Simulation summary

| Formula | Space group | System | Method | Remark | me* [m₀] |
|---|---|---|---|---|---|
| alpha-SnBaP2O8 | - | +2.4% strain applied along the [001] axis | DFT-LDA | - | 0.63 |
| FePI | Pmn2_1 | - | DFT (PBEsol) | - | 1.49 |
| MgBaTe2O7 | Ama2 | under uniaxial strain of +3% in the [100] direction, other dimensions fixed | DFT (PBEsol) | - | 1.14 |
| Al3PAs2 | I-4m2 | - | DFT-LDA | doubtful | 0.34 |